Computed values

Zr2Ag2Al in P4mm by r2SCAN => crystal density 7.35 g/cm^3, decomposition energy (negative if stable) 68 meV per atom, E_coh 4.35 eV per atom, DOS at the Fermi level 0.66 per eV per atom